Simulation summary

According to DFT-HSE06, TaW2Co (Fm-3m) (remark: not the ground state; doubtful: it includes the strain energy of another functional's geometry) has a formation energy from the elements of 0.3 eV atom⁻¹.
According to SevenNet-l3i5 (machine-learned potential), UMn2 (Fd-3m) has a formation energy from the elements of 0.0 eV atom⁻¹.
According to DFT-PBEsol, PbZnSe2 (P4/mmm) has a formation energy from the elements of -0.3 eV atom⁻¹.
According to TM, ordered Cd0.6Zn0.4Te (Cm) (remark: doubtful: it includes the strain energy of another functional's geometry) has a formation energy from the elements of -0.3 eV atom⁻¹.
According to DFT-r2SCAN, CaTiAs2O8 (P-3) has a formation energy from the elements of -2.2 eV atom⁻¹.
At the r²SCAN+rVV10 level, Y2AsPO6 (R3m) (remark: doubtful: it includes the strain energy of another functional's geometry) shows a formation energy from the elements of -2.8 eV atom⁻¹.
According to vdW-DF-cx, ordered Sr0.5Ca1.5Ge3 (Pm) (remark: doubtful: it includes the strain energy of another functional's geometry) has a formation energy from the elements of -0.4 eV atom⁻¹.
At the DFT-PBEsol level, ZnAg2SiTe3S (P1) shows a formation energy from the elements of -0.2 eV atom⁻¹.
At the mBEEF level, RuPt2AgAl4 (Pmmm) (remark: doubtful: it includes the strain energy of another functional's geometry) shows a formation energy from the elements of -0.9 eV atom⁻¹.
At the DFT (LDA) level, PtCo2PdNi4 (Pmmm) shows a formation energy from the elements of 0.0 eV atom⁻¹.
At the DFT-PBEsol level, GeBi2Te4 (I-4m2) shows a formation energy from the elements of 0.0 eV atom⁻¹. In the lab, GeBi2Te4 (R-3m) shows a formation enthalpy of -114 kJ/mol, or -0.169 eV/atom.
According to TM, RhPtCu2Al2 (Fmm2) (remark: doubtful: it includes the strain energy of another functional's geometry) has a formation energy from the elements of -0.2 eV atom⁻¹.
According to DFT-HSE06, Rh5RuAl6 (Cmmm) has a formation energy from the elements of -1.3 eV atom⁻¹.
According to MACE-MPA-0 (machine-learned potential), YLuAl2O6 (P-3m1) has a formation energy from the elements of -3.4 eV atom⁻¹.
At the r²SCAN+D3(BJ)-ATM level, CBrN (Pmmn) shows a formation energy from the elements of 0.4 eV atom⁻¹. When it is measured, the formation enthalpy is 0.4854 eV/atom (298 K).
At the AM05 level, Pt3IrGe4 (C2/m) (remark: doubtful: it includes the strain energy of another functional's geometry) shows a formation energy from the elements of -0.4 eV atom⁻¹.
According to DFT-r2SCAN, KLiZn3O4 (Cm) has a formation energy from the elements of -1.7 eV atom⁻¹.
According to DFT-HSE06, Ba2N6BrF (Pm) has a formation energy from the elements of -1.1 eV atom⁻¹.
According to SevenNet-0 (machine-learned potential), Gd3Se2F4 (I4/mmm) has a formation energy from the elements of -3.1 eV atom⁻¹.
At the MS1 level, Ta2V3W (R-3m) (remark: doubtful: it includes the strain energy of another functional's geometry) shows a formation energy from the elements of -0.1 eV atom⁻¹.
According to DFT-PBEsol, Hg8Ge (I4/mmm) has a formation energy from the elements of 0.1 eV atom⁻¹.
According to DFT-HSE06, HfZrNi2Au2Al2 (P3m1) (remark: doubtful: it includes the strain energy of another functional's geometry) has a formation energy from the elements of -0.6 eV atom⁻¹.
According to DFT-HSE06, HfZr7C4P (R3m) has a formation energy from the elements of -0.9 eV atom⁻¹.
At the r²SCAN-L level, BaWSe3 (Pm-3m) shows a formation energy from the elements of -0.9 eV atom⁻¹.
According to r²SCAN+SOC, Lu3In5 (Cmmm) has a formation energy from the elements of -0.5 eV atom⁻¹.
According to DFT-HSE06, AuGaS2 (P42/m) has a formation energy from the elements of -0.5 eV atom⁻¹.
According to DFT-HSE06, PbMgSSe (R-3m) (R3m order with 12% unlike pairs) has a formation energy from the elements of -1.0 eV atom⁻¹.
According to rev-vdW-DF2, AlB5N3P3 (Amm2) has a formation energy from the elements of -0.2 eV atom⁻¹.
According to SevenNet-0 (machine-learned potential), TiMnCo4Pb2 (P4/nmm) has a formation energy from the elements of 0.1 eV atom⁻¹.
According to r²SCAN+D3(BJ), Ta2Re2S5Te3 (P3m1) has a formation energy from the elements of -0.6 eV atom⁻¹.
At the PET-MAD-S 1.6 (machine-learned potential) level, Cd3Hg3S2Te4 (P3m1) shows a formation energy from the elements of -0.4 eV atom⁻¹.
According to PET-MAD-S 1.6+D3(BJ) (machine-learned potential), In5C3N (P63mc) has a formation energy from the elements of 0.7 eV atom⁻¹.